PBEsol ΔSCF on r2SCAN+rVV10 geometries gives a surface Ge atom (bonded to 3 Ge, and to Si of the adsorbate; level with the adsorbate-free surface's top heavy atom) beside the adsorbed product of the step Ge-H* + SiCl4 → Ge-SiCl3* + HCl on H-terminated Ge(100)-(2×1) (one H per dimer atom) (areal coverage of 0.78 per square nanometer) (remark: its lab check passed, but had no case like this; a 3p hole stands in for the 3d one; the product may have lower forms) a core-level Ge 3d5/2 binding energy (from the vacuum level of the adsorbate-free surface, calibrated to one measured line) of 33.79 eV and a core-level Ge 3d5/2 binding-energy shift (relative to the substrate's own line) of 0.09 eV.